Calculated properties

1T-SnSe2 (P-3m1), W substituting for Sn, 1 in 9 by rev-vdW-DF2 => calculated HOMO-LUMO gap 0.000 eV
Hg6SSe2Te3 (No. 1), neutral tellurium vacancy (site 1 of 3), supercell of 36 atoms by TM => calculated HOMO-LUMO gap 0.131 eV
half-Heusler TiPtGe (No. 216), molybdenum incorporated on the germanium sublattice, dopant: Mo, 25% by HSE (remark: doubtful: the moment doesn't fit the electron count, so bands are partly filled on this k-mesh) => calculated HOMO-LUMO gap 0.000 eV, net spin magnetic moment per cell 1.5 μ_B, highest spin moment of any atom 1.354 μ_B
InGa7P6As2 (No. 8), neutral arsenic vacancy (site 2 of 2), supercell of 32 atoms by r2SCAN+rVV10 => calculated HOMO-LUMO gap 0.000 eV
Rb3NbSe3Te (No. 160), neutral niobium self-interstitial, supercell of 32 atoms by HSE => calculated HOMO-LUMO gap 0.951 eV, net spin magnetic moment per cell 1 μ_B, highest spin moment of any atom 1.101 μ_B
HfTeH2 (No. 160), iodine incorporated on the tellurium sublattice, 1 out of 16 by LDA => calculated HOMO-LUMO gap 0.000 eV
open-framework Si (Si24), substitutional iron dopant (site 1 of 3), 1 out of 36 by GGA-PBEsol => calculated HOMO-LUMO gap 0.124 eV
ordered Cd0.4Zn0.6S (No. 8), phosphorus incorporated on the sulfur sublattice (next to 4 Zn), 1 out of 15 by HSE => calculated HOMO-LUMO gap 0.000 eV
zinc-blende AlN, cobalt incorporated on the aluminum sublattice, dopant: Co, 6.25% by DD-RSH-CAM => calculated HOMO-LUMO gap 2.948 eV, net spin magnetic moment per cell 4 μ_B, highest spin moment of any atom 3.225 μ_B
NaLiZnO2 (No. 156), copper incorporated on the zinc sublattice, 1 out of 9 by HSE => calculated HOMO-LUMO gap 2.841 eV, net spin magnetic moment per cell 1 μ_B, highest spin moment of any atom 0.714 μ_B
VWMoMn (No. 216) by HSE => calculated HOMO-LUMO gap 0.050 eV
NaCl-type SnSe, phosphorus incorporated on the selenium sublattice, 1 out of 16 by HSE => calculated HOMO-LUMO gap 0.000 eV